Calculated properties

HSE06 ΔSCF gives a Si atom (bonded to 3 O at 1.61 to 1.65 Å and 1 Si at 2.49 Å; 1.2 Å from the defect's centre; 5.6 Å into the amorphous SiO2 from the interface) at an O vacancy (charge 0; 5.2 Å into the amorphous SiO2 from the interface) in a stack of SiO₂ film on the Si(001) substrate in model 2 (remark: atoms' shifts narrowly missed their lab check; one small model of the interface; the frozen core made Si's shifts 12% too large in test molecules) a core-level Si 2p binding-energy shift (relative to the same atom without the defect) of -0.61 eV.